TaOF3 in Immm by r2SCAN+rVV10 => density 6.72 g/cm³, energy above competing phases 105 meV/atom, cohesive energy 6.11 eV/atom
CdIn2SiO6 in Cmc21 by r2SCAN => density 6.32 g/cm³, cohesive energy 4.80 eV/atom
Ti2V2W2Zn in P4/mmm by r2SCAN => largest atomic moment 0.55 μB, magnetisation 0.00 T, size of the spin polarisation at Fermi level 0.00 %, lead of parallel spins over the best other order -4.7 meV per magnetic atom
LiAg4Au4 in I4/mmm, spin-orbit: if heavy by the Boltzmann equation for a metal (r2SCAN, scaled by Ziman's formula, with PBEsol's spin-orbit correction) => phonon-limited resistivity at 77 K by Ziman's formula 1.14 μΩ cm